Computed values

tetragonal SrTiO3 [I4/mcm], Cd on Ti's site, charge -1, spin 1/2, about C1 symmetry, nucleus: O with 1 Ti at 1.81 Å, 1 Cd at 2.14 Å and 4 Sr at 2.58 to 3.04 Å, 5.01 Å from the atom with the most spin; r2SCAN on HSE06 geometries (remark: this charge is never the stable one; some of the distortion may be the host's own); ¹⁷O quadrupolar coupling constant C$_{Q}$ -1.57 MHz; Voronoi spin population of the atom 0.017 electrons
corundum (Al$_{2}$O$_{3}$), F$_{O}$–Ga$_{Al}$ pair, charge 0, spin 1/2, about C1 symmetry, nucleus: F with 3 Al at 1.80 to 2.10 Å, part of the defect, 2.29 Å from the atom with the most spin; r2SCAN on HSE06 geometries (remark: this charge is never the stable one; in a test radical the isotropic part was over 25% off the all-electron value); ¹⁹F isotropic hyperfine interaction A$_{iso}$ 1311 MHz; anisotropic hf coupling A$_{aniso}$ of ¹⁹F (A∥ = A$_{iso}$ + 2A_aniso) 107 MHz
amorphous Ga-Zn-O with Ga:Zn = 2:1, O atom (bonded to 3 Ga at 1.87 to 2.01 Å), defect-free, quenched sample 6; r2SCAN meta-GGA (remark: such values missed their lab check; a learned potential made the glass); ¹⁷O QCC (C_Q) 5.17 MHz; quadrupolar asymmetry 0.69
H/Si(100)-(2×1) with H-Si-Si-H dimers, etch step (*Si)2(*SiH)SiH + Br(g) → (*Si)2(*SiH)Si• + HBr(g) (Br• taking H), 1.18 nm² cell; HSE06-D3(BJ)//r2SCAN+rVV10 with a ωB97M-V cluster correction (remark: not checked against measurements; without the halogen atom's spin-orbit coupling); ΔE (separated reactants → separated products) -0.27 eV
amorphous Ga-Zn-O with Ga:Zn = 1:1, O atom (neighbours Zn at 1.89 Å (which has 4 O), Zn at 1.91 Å (4 O), Zn at 2.01 Å (4 O), Zn at 2.03 Å (4 O)), defect-free, quenched sample 3, 1 eV broadening, energy scale calibrated to ZnO's measured peak; r2SCAN with a full core hole (remark: such values missed their lab check; a learned potential made the glass); O K-edge absorption onset at a cross section of 0.25 Mb 532.08 eV; intensity-weighted mean energy of the O K-edge absorption (528–548 eV) 538.69 eV; O K-edge XAS peak position (1st of 2 peaks) 534.2 eV; O K-edge absorption peak energy (2nd of 2 peaks) 536.7 eV
amorphous SiO2 with 4.1 OH per nm², etch step (*O)3SiF + Cl2(g) → (*O)2SiClF + *OCl (Cl2 breaking the Si-O back bond), at the Si that starts bonded to F at 1.59, O at 1.60, O at 1.63 and O at 1.63 Å, whose 1.63 Å bond breaks, 1.45 nm² cell; HSE06-D3(BJ)//r2SCAN+rVV10 with a CCSD(T) cluster correction (remark: not checked against measurements; one patch of a glass that a learned potential made; one site of one small amorphous model; the reference surface relaxed to a lower form; the surface is metastable, as it has a lower form); adsorption energy E$_{ads}$ before reaction (negative = exothermic) -0.42 eV; product energy relative to the separated reactants 0.50 eV
surface reaction O$_{3}$_ads → O$_{2}$_ads + O_ads on Rh(111) with 9.9 × 10¹⁴ cm⁻² of preadsorbed CO, 1.01 nm² cell; optB88-vdW//rev-vdW-DF2 (remark: not checked against measurements; it may split as it lands); reaction energy with each species adsorbed separately -1.95 eV
indium on the hafnium site near the interface of a-HfO$_{2}$ on a-InGaZnO$_{4}$, 0.4 Å into the amorphous HfO2 from interface 1, at a site bonded to 6 O; HSE06 hybrid DFT (remark: one site in one model; this method missed its lab check); one third of the trace of the 17O hyperfine tensor A, atom with the most spin, charge state 0 -92.5 MHz
IrSi [No. 62], Br$_{i}$ diffusion, at rest Br takes a site of Si and pushes that atom out; r2SCAN+rVV10 on rescaled r2SCAN geometries (remark: not checked against measurements; the lowest interstitial has a host atom off its site, which may take a high barrier to reach; the small cell strains the interstitial, raising its energy; the small cell strains the saddle, raising its energy); activation barrier for 3D migration neglecting zero-point vibrational energy 1.63 eV; activation energy for three-dimensional migration including r2SCAN zero-point energy 1.62 eV
interstitial O near the interface of SiO2 on Si0.5Ge0.5(001) strained to Si, 0.8 Å into the Si0.5Ge0.5 from interface 2, bonded to 2 Si at charge 0, bonded to 2 Si at charge -2; HSE06 hybrid DFT (remark: one site in one model; one charge is only metastable; its rebonding leaves an atom further out short of a bond; not converged with the cell's size; its depth differs with its charge; this method missed its lab check); energy of the 0/-1 transition level relative to the valence-band edge of Si$_{0.5}$Ge$_{0.5}$ 2.55 eV; trap depth below the Si$_{0.5}$Ge$_{0.5}$ conduction band edge, 0/-1 transition -1.81 eV; (0/-1) charge transition level above the a-SiO$_{2}$ VBM 7.22 eV; (0/-1) charge transition level below the CBM of amorphous SiO$_{2}$ 0.25 eV; energy of the 0/-2 transition level relative to the valence-band edge of Si$_{0.5}$Ge$_{0.5}$ 1.69 eV; trap depth below the Si$_{0.5}$Ge$_{0.5}$ conduction band edge, 0/-2 transition -0.96 eV
the aqueous cleavage of the Si-Ge bond of SiH2(OH)-GeH3 (a cluster model of SiGe) by acid hydrolysis with H3O⁺, 3 further explicit waters, etchant at 1 mol/L, direct path with no adduct; ωB97M-V/SMD//B3LYP-D4 (remark: this method missed its lab check; probably too high, as the hydronium must stay beside the bond; ωB97M-V's barriers for Ge and SiGe are far above those from measured etch rates); Gibbs free energy barrier at 25 °C (largest rise from the reactants or any preceding minimum) 129.7 kJ mol⁻¹; log₁₀(k$_{TST}$/s⁻¹) per bond (25 °C, [etchant] = 1 M) -9.9; base-10 logarithm of the second-order rate constant per bond in L/(mol·s) from the Eyring equation at 25 °C and infinite dilution -9.9
reaction Ru(hfac)2(CO)2* → Ru(CF3C(O)CC(CF3)O)(hfac)(CO)2* + H* on Ru(0001) precovered with 3.8 NH per nm², 1.59 nm² cell, hfac: hexafluoroacetylacetonate; harmonic transition-state theory on r2SCAN+rVV10//rev-vdW-DF2 (remark: the same calculation in rev-vdW-DF2 missed its lab check on clean surfaces' barriers; may be too fast, as any rise to the separated fragments isn't counted); log10 of the forward rate coefficient in s⁻¹ at 200 °C 5.7; log10 of the forward rate coefficient in s⁻¹ at 300 °C 6.9; log10 of the forward rate coefficient in s⁻¹ at 400 °C 7.8
Ca:Hf$_{0.5}$Zr$_{0.5}$O$_{2}$ in the antipolar Pbca phase, 6.25 cation% Ca, with compensating V_O on 3.12% of O sites, clamped to the polar phase's (111) plane at -2% biaxial strain, in its own lowest orientation, one quasi-random Hf15Zr15Ca2O62 cell; HSE06 on r2SCAN+rVV10 geometries (remark: not checked against measurements); ΔE vs. polar Pca21 film -19.9 meV per formula unit
AlN, Ca$_{Al}$–Zr$_{Al}$ pair, charge +1, spin 1/2, about C1 symmetry, nucleus: N with 4 Al at 1.85 to 1.91 Å, 2.78 Å from the atom with the most spin; HSE06 hybrid DFT; principal component of A(¹⁴N) with the smallest absolute value 0.34 MHz; principal component of A(¹⁴N) with the second-largest magnitude 0.35 MHz; largest-magnitude principal value of the ¹⁴N hyperfine tensor 9.60 MHz; core-polarization correction to the ¹⁴N Fermi-contact hyperfine coupling -2.92 MHz
m-ZrO$_{2}$(001) with 7.5 bridging OH nm⁻², after Cl substitution of 3.7 OH nm⁻², 1.07 nm² cell; r2SCAN+rVV10; Q$_{Bader}$ (mean) of added Cl bound to 2 Zr -0.69 e; average Cl–Zr bond length of added Cl bonded to 2 Zr 2.694 Å
amorphous In-Ga-O with In:Ga = 1:1, Ga atom (bonded to 4 O; 3.12 Å from the defect) at interstitial H (charge +1; as a hydroxyl; nearest metals Ga at 2.5 Å, In at 2.6 Å, In at 2.9 Å, Ga at 3.1 Å and Ga at 3.2 Å); HSE06 on r2SCAN geometries (remark: such values missed their lab check; a learned potential made the glass); ⁷¹Ga quadrupole coupling constant (C_Q) 13.2 MHz
gas-phase dissociative ionization e⁻ + Y(NH2)(NMe2)2 → Y(NH2)(NMe2) + NMe2⁺ (rearranged) + 2 e⁻; CCSD(T)//ωB97X-D3(BJ) (remark: not checked against measurements); thermochemical threshold at 0 K 9.37 eV
a single Mg adatom on bare anatase TiO2(101); HSE06//r2SCAN+rVV10 (remark: the same calculation in r2SCAN+rVV10 missed its lab check on barriers; the adatom is metastable, as it's lower once it enters or rearranges the surface; it may sink or react before it hops; it lies within the top layers, so is no ordinary adatom; the program warned about an electronic state; assumes that the spin changes freely along the path); hopping barrier along the easiest diffusion direction 1.516 eV; adatom migration barrier for hopping in the second most favorable direction 2.269 eV
N abstraction from N$_{2}$O* forming NO* and N* on Ir(111) functionalized with 3.1 acac per nm², 1.61 nm² cell, acac: acetylacetonate; r2SCAN+rVV10//rev-vdW-DF2 (remark: the same calculation in rev-vdW-DF2 missed its lab check on clean surfaces' barriers; the layer has a lower arrangement that the search missed; the barrier may be far too high, as the path may not begin at the reactant's lowest pose; the search may have missed a lower arrangement of the layer; the clean surface's cell may differ in width); change in apparent activation energy relative to the clean surface, both measured from the gas phase 0.28 eV
GaAlSb2 [P-4m2], Ni on Al's site, an ordered alloy, in the growth that favours it most, with chemical potentials relative to the elements of -0.86 eV for Ni and -0.48 eV for Al; r2SCAN+rVV10 with HSE06 band edges (remark: not checked against measurements); defect formation energy of the 0 charge state for E$_{F}$ at the valence band edge 2.04 eV; defect formation energy of the -1 charge state for E$_{F}$ at the valence band edge 2.47 eV; defect formation energy of the -2 charge state for E$_{F}$ at the valence band edge 3.45 eV; energy of defect formation with the Fermi level at the gap centre 1.93 eV
bare w-ZnO(10-10), surface O atom (bonded to Zn, and to Si of the adsorbate; 0.6 Å above the adsorbate-free surface's top heavy atom) beside the adsorbed product of the step SiCl3* → SiCl2* + Cl* (earlier: Si2Cl6 dissociates at its bond to SiCl3; SiCl3 = trichlorosilyl), coverage 0.75 per nm²; r2SCAN+rVV10 (remark: the product may have lower forms); d(O–Zn) 1.94 Å; substrate–adsorbate bond distance d(O–Si) 1.58 Å
amorphous In-Ga-O with In:Ga = 3:1, 13 O atoms (those within 4 Å of the defect) at an O vacancy (charge +2; the missing O was bonded to 3 In and 1 Ga; nearest metals In at 1.9 Å, In at 2.2 Å, Ga at 2.4 Å, In at 2.6 Å and In at 3.3 Å); r2SCAN meta-GGA (remark: not checked against measurements; a learned potential made the glass; without the cell's charged background, about 0.2 eV higher per unit of positive charge); average defect-induced change in the initial-state O 1s binding energy of the same atoms 0.48 eV
a-In$_{2}$O$_{3}$, O atom (bonded to 4 In; 3.73 Å from the defect) at an O vacancy (charge +2; the missing O was bonded to 3 In; nearest metals In at 2.3 Å, In at 2.3 Å, In at 2.6 Å, In at 3.0 Å and In at 3.5 Å); HSE06 on r2SCAN geometries (remark: such values missed their lab check; a learned potential made the glass; includes a lasting rearrangement of the glass); ¹⁷O QCC (C_Q) -1.98 MHz
a single Mn adatom on Mo(110) under 3% of biaxial tension; r2SCAN+rVV10 (remark: not checked against measurements); hopping barrier along the easiest diffusion direction 0.270 eV